First-principles data

free-standing rutile (P42/mnm) TiO₂(001) slab with 7 cation layers, bare by one-shot HSE06 on r²SCAN+rVV10 orbitals and geometries (remark: not checked against measurements; these methods wrongly put other TiO2 phases below rutile) -> relative energy E_rel (bulk P42/mnm rutile = 0) 589.7 meV per cation